Calculated properties

[r2SCAN] NiPtGe2(11-1) slab in P21/m, monoclinic (remark: on (11−1), O next to Ge and Ni, H to Pt): energy of H2O's fragments side by side in r2SCAN = -0.10 eV
[r2SCAN] silver antimony selenide in R-3m, rhombohedral: density = 6.75 g/cm³, energy above competing phases = 31 meV/atom, cohesive energy = 2.83 eV/atom, states at Fermi level = 0.01 per eV per atom; vs lab value: density = 6.6 g/cm³ (rhombohedral)
[PBE0] BiZr15O32 in P1, triclinic (remark: the magnetic order is undecided): magnetic moment = 0.02 μB per atom
[r2SCAN] Pd3Pb2Te in Cmcm, orthorhombic: formation energy = -0.35 eV per atom
[r2SCAN+rVV10, with faces that a learned potential relaxed and DFT didn't] Cu2BeSiTe4 in I-4: formation energy of a 5 nm particle, from slabs that a learned potential relaxed and DFT didn't = -0.069 eV per atom
[HSE06] MgGa2SiN4 in Pmn21, orthorhombic: calculated band gap = 4.46 eV
[r2SCAN] ScHf2N3 in P-3m1, (10-12) surface: surface energy = 1.64 J/m²
[evGW0] MgBe2P2 in P-3m1, trigonal: calculated band gap = 1.75 eV
[PBEsol] Zr9O2N4(11-26) slab in P-3c1, trigonal: work function = 2.99 eV
[HSE06] Sn5(BF4)F9 in P21/c: calculated least direct gap = 4.94 eV, calculated band gap with spin-orbit coupling = 4.90 eV
[r2SCAN] WRu5 in P-62m, hexagonal: density = 13.75 g/cm³, energy above competing phases = 20 meV/atom, cohesive energy = 6.60 eV/atom, states at Fermi level = 0.73 per eV per atom
[r2SCAN+U] Sr2PbV2O8(10-11) slab in R3m, rhombohedral (remark: perhaps lowered by a distortion): surface energy = 0.59 J/m²